* polar orthorhombic (Pca21) ZrO2, (001) film at +3% biaxial strain: r2SCAN+rVV10 average Born effective charge of Zr 5.37 e, average Born effective charge of O -2.69 e